Simulation summary

Task: estimate the r²SCAN+rVV10 result for a free-standing (110) film of 8 cation layers cut from polar orthorhombic (Pca21) Hf0.5Zr0.5O2 (polar axis c, Hf and Zr in alternate planes, bare) (remark: not checked against measurements).
Answer: surface stress component parallel to the 5.06 Å lattice vector (positive = tensile) -2.60 N/m, surface stress ⊥ 5.06 Å cell edge (+ tensile, − compressive) 0.74 N/m and absolute off-diagonal component of the surface stress tensor, with one axis along the 5.06 Å cell edge 0.01 N/m

Q: What does a collision-limit estimate on ωB97M(2)//PBE0-D3(BJ) give for the gas-phase reaction SnH2F2 → SnH2F + F (remark: not checked against measurements)?
A: The upper bound on log10(k∞/s⁻¹) at 200 °C is -37.3, the upper bound on log10(k∞/s⁻¹) at 300 °C is -27.8 and the upper bound on log10(k∞/s⁻¹) at 400 °C is -21.1.